r²SCAN+rVV10 predicts that tetragonal K3O(NO2) (No. 113) has a ηQ(K) of 0.00 and a ³⁹K quadrupolar coupling constant of 12.57 MHz.